DFT results

r2SCAN (on a learned potential's structures, which DFT didn't relax again where its forces were small, with any size correction from that potential's own relaxations) predicts that ZnBeO₂ (space group I-42d) has a migration energy Em of Cu_i along the easiest route of 0.92 eV.
r2SCAN+rVV10 gives CsSmCdSe₃ (space group Cmcm) a ΔHf of -1.6 eV per atom.
r2SCAN, from the Fermi surface gives TiGe (space group Pnma) a mean free-carrier plasma frequency ωpl of 2.02 eV.
DFT-r2SCAN gives a (10-10) slab of MAX-phase niobium gallium carbide a vacuum work function of 4.1 eV.